First-principles data

formula  space group  system  method  remark  result
zincblende boron arsenide  -  Ti(B) defect, neutral, 1 unpaired electron, Ti relaxed off the site, like an interstitial beside a vacancy, 1e20 defects/cm³  HSE06 (partly with r2SCAN force constants) + T-matrix and Boltzmann transport  the same calculation in r2SCAN missed its lab check; leaves out scattering by the defect's spin or reorientation; rough, as its electronic state depends on the k-points  mean phonon-defect scattering rate (1.5 THz) 2.6 ns⁻¹; mean phonon-defect scattering rate (2 THz) 16 ns⁻¹; mean phonon-defect scattering rate (3 THz) 190 ns⁻¹; mean phonon-defect scattering rate (4 THz) 140 ns⁻¹; mean phonon-defect scattering rate (6 THz) 150 ns⁻¹; mean phonon-defect scattering rate (8 THz) 120 ns⁻¹
4H-SiC  P63mc  O on C's site, 4H polytype, hexagonal (h) C site, charge +1, 1 unpaired electron, no free-carrier scattering, 1e20 defects/cm³  r2SCAN + T-matrix and Boltzmann transport  this method missed its lab check on dopants that give free carriers; the defect's scattering is probably a little low; leaves out scattering by the defect's spin or reorientation  mean phonon-defect scattering rate (2 THz) 0.33 ns⁻¹; mean phonon-defect scattering rate (3 THz) 2.0 ns⁻¹; mean phonon-defect scattering rate (4 THz) 8.3 ns⁻¹; mean phonon-defect scattering rate (6 THz) 150 ns⁻¹; mean phonon-defect scattering rate (8 THz) 130 ns⁻¹; mean phonon-defect scattering rate (12 THz) 87 ns⁻¹
AlSb  F-43m  O on Sb's site, charge -1, O relaxed off the site, no free-carrier scattering, 1e20 defects/cm³  HSE06 (partly with r2SCAN force constants) + T-matrix and Boltzmann transport  the same calculation in r2SCAN missed its lab check on dopants that give free carriers; the defect's scattering is probably a little low  mean phonon-defect scattering rate (0.5 THz) 1.2 ns⁻¹; mean phonon-defect scattering rate (1 THz) 50 ns⁻¹; mean phonon-defect scattering rate (1.5 THz) 71 ns⁻¹; mean phonon-defect scattering rate (2 THz) 69 ns⁻¹; mean phonon-defect scattering rate (3 THz) 110 ns⁻¹
AlAs (aluminum arsenide)  -  Ge(As) defect, charge -1, no free-carrier scattering, 1e20 defects/cm³  PBEsol (partly with r2SCAN force constants) + T-matrix and Boltzmann transport  the same calculation in r2SCAN missed its lab check on dopants that give free carriers; the defect's scattering is probably a little low; the change in the bonds probably reaches beyond the atoms calculated  mean phonon-defect scattering rate (0.5 THz) 0.0027 ns⁻¹; mean phonon-defect scattering rate (1 THz) 0.049 ns⁻¹; mean phonon-defect scattering rate (1.5 THz) 0.29 ns⁻¹; mean phonon-defect scattering rate (2 THz) 3.7 ns⁻¹; mean phonon-defect scattering rate (3 THz) 21 ns⁻¹; mean phonon-defect scattering rate (4 THz) 19 ns⁻¹
GaN (gallium nitride)  -  As(N) defect, neutral, 1e20 defects/cm³  r2SCAN + T-matrix and Boltzmann transport  this method missed its lab check  mean phonon-defect scattering rate (1 THz) 0.075 ns⁻¹; mean phonon-defect scattering rate (1.5 THz) 0.48 ns⁻¹; mean phonon-defect scattering rate (2 THz) 2.2 ns⁻¹; mean phonon-defect scattering rate (3 THz) 59 ns⁻¹; mean phonon-defect scattering rate (4 THz) 81 ns⁻¹; mean phonon-defect scattering rate (6 THz) 55 ns⁻¹
diamond-cubic Ge  Fd-3m  Li on Ge's site, charge -1, 2 unpaired electrons, no free-carrier scattering, 1e20 defects/cm³  HSE06 (partly with r2SCAN force constants) + T-matrix and Boltzmann transport  the same calculation in r2SCAN missed its lab check on dopants that give free carriers; leaves out scattering by the defect's spin or reorientation; rough, as its electronic state depends on the k-points; rough, as an atom is too loosely held to be harmonic  mean phonon-defect scattering rate (0.5 THz) 0.32 ns⁻¹; mean phonon-defect scattering rate (1 THz) 25 ns⁻¹; mean phonon-defect scattering rate (1.5 THz) 60 ns⁻¹; mean phonon-defect scattering rate (2 THz) 110 ns⁻¹; mean phonon-defect scattering rate (3 THz) 85 ns⁻¹; mean phonon-defect scattering rate (4 THz) 130 ns⁻¹
C  Fd-3m  Re on C's site, charge -1, no free-carrier scattering, 1e20 defects/cm³  PBEsol (partly with r2SCAN force constants) + T-matrix and Boltzmann transport  the same calculation in r2SCAN missed its lab check on dopants that give free carriers; from a small supercell, whose images affect the defect strongly  mean phonon-defect scattering rate (4 THz) 170 ns⁻¹; mean phonon-defect scattering rate (6 THz) 130 ns⁻¹; mean phonon-defect scattering rate (8 THz) 47 ns⁻¹; mean phonon-defect scattering rate (12 THz) 54 ns⁻¹; mean phonon-defect scattering rate (16 THz) 140 ns⁻¹; mean phonon-defect scattering rate (24 THz) 120 ns⁻¹
alpha-aluminum oxide  -  Au(Al) defect, charge -2, Au relaxed off the site, no free-carrier scattering, 1e20 defects/cm³  PBEsol (partly with r2SCAN force constants) + T-matrix and Boltzmann transport  the same calculation in r2SCAN missed its lab check on dopants that give free carriers; the defect's scattering is probably a little low  mean phonon-defect scattering rate (2 THz) 130 ns⁻¹; mean phonon-defect scattering rate (3 THz) 74 ns⁻¹; mean phonon-defect scattering rate (4 THz) 47 ns⁻¹; mean phonon-defect scattering rate (6 THz) 140 ns⁻¹; mean phonon-defect scattering rate (8 THz) 190 ns⁻¹; mean phonon-defect scattering rate (12 THz) 230 ns⁻¹
AlN (aluminum nitride)  -  W(Al) defect, charge +1, 2 unpaired electrons, no free-carrier scattering, 1e20 defects/cm³  r2SCAN + T-matrix and Boltzmann transport  this method missed its lab check on dopants that give free carriers; the defect's scattering is probably a little low; leaves out scattering by the defect's spin or reorientation  mean phonon-defect scattering rate (2 THz) 67 ns⁻¹; mean phonon-defect scattering rate (3 THz) 180 ns⁻¹; mean phonon-defect scattering rate (4 THz) 300 ns⁻¹; mean phonon-defect scattering rate (6 THz) 82 ns⁻¹; mean phonon-defect scattering rate (8 THz) 88 ns⁻¹; mean phonon-defect scattering rate (12 THz) 90 ns⁻¹
wurtzite InN  P63mc  interstitial H, charge +1, no free-carrier scattering, 1e20 defects/cm³  PBEsol (partly with r2SCAN force constants) + T-matrix and Boltzmann transport  the same calculation in r2SCAN missed its lab check on dopants that give free carriers; the defect's scattering is probably a little low; from a small supercell, whose images affect the defect strongly; the host's gap nearly or wholly closes in this functional; rough, as an atom is too loosely held to be harmonic  mean phonon-defect scattering rate (0.5 THz) 0.018 ns⁻¹; mean phonon-defect scattering rate (1 THz) 0.36 ns⁻¹; mean phonon-defect scattering rate (1.5 THz) 3.2 ns⁻¹; mean phonon-defect scattering rate (2 THz) 32 ns⁻¹; mean phonon-defect scattering rate (3 THz) 42 ns⁻¹; mean phonon-defect scattering rate (4 THz) 29 ns⁻¹
zinc-blende GaAs  F-43m  interstitial Ni, neutral, 1e20 defects/cm³  r2SCAN + T-matrix and Boltzmann transport  this method missed its lab check  mean phonon-defect scattering rate (0.5 THz) 0.024 ns⁻¹; mean phonon-defect scattering rate (1 THz) 0.67 ns⁻¹; mean phonon-defect scattering rate (1.5 THz) 13 ns⁻¹; mean phonon-defect scattering rate (2 THz) 72 ns⁻¹; mean phonon-defect scattering rate (3 THz) 77 ns⁻¹; mean phonon-defect scattering rate (4 THz) 12 ns⁻¹
zinc-blende InP  F-43m  Na on In's site, charge -2, no free-carrier scattering, 1e20 defects/cm³  HSE06 (partly with r2SCAN force constants) + T-matrix and Boltzmann transport  the same calculation in r2SCAN missed its lab check on dopants that give free carriers; the defect's scattering is probably a little low  mean phonon-defect scattering rate (0.5 THz) 0.17 ns⁻¹; mean phonon-defect scattering rate (1 THz) 4.0 ns⁻¹; mean phonon-defect scattering rate (1.5 THz) 53 ns⁻¹; mean phonon-defect scattering rate (2 THz) 71 ns⁻¹; mean phonon-defect scattering rate (3 THz) 44 ns⁻¹
MgO (magnesium oxide)  -  B(Mg) defect, charge +1, B relaxed off the site, no free-carrier scattering, 1e20 defects/cm³  r2SCAN + T-matrix and Boltzmann transport  this method missed its lab check on dopants that give free carriers; the defect's scattering is probably a little low  mean phonon-defect scattering rate (2 THz) 1.1 ns⁻¹; mean phonon-defect scattering rate (3 THz) 5.3 ns⁻¹; mean phonon-defect scattering rate (4 THz) 16 ns⁻¹; mean phonon-defect scattering rate (6 THz) 150 ns⁻¹; mean phonon-defect scattering rate (8 THz) 150 ns⁻¹; mean phonon-defect scattering rate (12 THz) 210 ns⁻¹
ZnO (zinc oxide)  -  Er(Zn) defect, charge +1, no free-carrier scattering, 1e20 defects/cm³  r2SCAN + T-matrix and Boltzmann transport  this method missed its lab check on dopants that give free carriers; the defect's scattering is probably a little low; the longest shear waves are probably too slow  mean phonon-defect scattering rate (0.5 THz) 0.80 ns⁻¹; mean phonon-defect scattering rate (1 THz) 24 ns⁻¹
monoclinic gallium(III) oxide  -  As(Ga) defect, octahedral Ga site, charge +2, no free-carrier scattering, 1e20 defects/cm³  HSE06 (partly with r2SCAN force constants) + T-matrix and Boltzmann transport  the same calculation in r2SCAN missed its lab check on dopants that give free carriers; the defect's scattering is probably a little low; the longest shear waves are probably too slow  mean phonon-defect scattering rate (1 THz) 0.14 ns⁻¹
InAs (indium arsenide)  -  P(As) defect, neutral, 1e20 defects/cm³  HSE06 (partly with r2SCAN force constants) + T-matrix and Boltzmann transport  the same calculation in r2SCAN missed its lab check  mean phonon-defect scattering rate (0.5 THz) 0.0092 ns⁻¹; mean phonon-defect scattering rate (1 THz) 0.21 ns⁻¹; mean phonon-defect scattering rate (1.5 THz) 3.2 ns⁻¹; mean phonon-defect scattering rate (2 THz) 17 ns⁻¹